{"compound": "bare Mo(110)", "system": "reaction [CH3O3S]* + MoCl5 → Cl* + [CH3O3S]MoCl4* at a full inhibitor layer of methanesulfonic acid (bound by MeSO3H → CH3SO3* + ½ H2; 5.9 per nm²), 1.54 nm² cell", "method": "rev-vdW-DF2//r2SCAN+rVV10", "remark": "not checked against measurements; from a constrained structure, not a true saddle; includes a rearrangement of the surface; the top may be a constrained point on the way into the layer", "transition-state energy (relative to the separated reactants) [eV]": 0.16}
{"compound": "amorphous InGaZnO_x (In/Ga/Zn molar ratio 1/2/1)", "system": "H atom (neighbours Ga at 1.61 Å (which has 3 O); nearest O at 2.55 and 2.64 Å) at an O vacancy holding one H (charge 0; as H on metal; the missing O was bonded to 1 In and 2 Ga; nearest metals Ga at 1.9 Å, In at 2.6 Å, Ga at 2.7 Å, In at 3.0 Å and In at 3.6 Å)", "method": "HSE06 on r2SCAN geometries", "remark": "not checked against measurements; a learned potential made the glass; this form is never the stable one in HSE06", "isotropic ¹H hyperfine coupling [MHz]": 23.9, "principal ¹H hyperfine value (smallest in size) [MHz]": 18.5, "principal ¹H hyperfine value (middle in size) [MHz]": 18.7, "principal ¹H hyperfine value (largest in size) [MHz]": 34.5}